Computed values

compound	space group	system	functional	N↑ − N↓ summed over all Ag atoms [electrons]	N↑ − N↓ summed over all In atoms [electrons]	N↑ − N↓ summed over all O atoms [electrons]
bixbyite indium oxide	Ia-3	Ag_In, charge +1, spin 1/2, on the In site with 6 O at a mean 2.18 Å, about Ci symmetry	PBEsol on HSE06 geometries	0.28	0.00	0.71